DFT results

Formula & Functional & Remark & log₁₀ of the forward rate constant k$_f$ (s⁻¹) at 200 °C & log₁₀ of the forward rate constant k$_f$ (s⁻¹) at 300 °C & log₁₀ of the forward rate constant k$_f$ (s⁻¹) at 400 °C & log10 of the reverse rate constant in s⁻¹ at 300 °C, per site at unit coverages \\
\hline
surface reaction SiH$_2$N(CH$_3$)$_2$_ads → SiHN(CH$_3$)$_2$_ads + H_ads on single-crystal Mo(111) & harmonic transition-state theory on rev-vdW-DF2 & this method missed its lab check on barriers & 10.9 & 11.4 & 11.7 & 9.1 \\